formula	space group	system	theory	mean nearest-neighbor separation [angstrom]	extent of the slab's atomic coordinates along the surface normal [angstrom]	minimum nearest-neighbour distance [angstrom]
Sr4SbTe2Cl(100)	I4/mmm	thickness t = 9.8 Å	HSE06	3.203	6.862	3.117
TaFe(110)	Pm-3m	thickness t = 4.3 Å	PBEsol	2.421	2.125	2.421
Ta5Fe(101)	P4/mmm	thickness t = 12.1 Å	r²SCAN	2.695	10.88	2.496
Li2NiO2	P-3m1	(0001) surface, 4.9 Å film	HSE06	1.931	3.551	1.879
UCdO4	Cmmm	(010) surface, 14.1 Å film	HSE06	2.061	13.14	1.908
Ti2RuNiGe2(110)	Pmn21	thickness t = 9.7 Å	r²SCAN	2.395	9.334	2.294
Ca2NiCuSn4(010)	Amm2	thickness t = 4.4 Å	r²SCAN	2.663	3.105	2.474
SrRuSi3	I4mm	(100) surface, 6.3 Å film	r²SCAN	2.542	4.440	2.304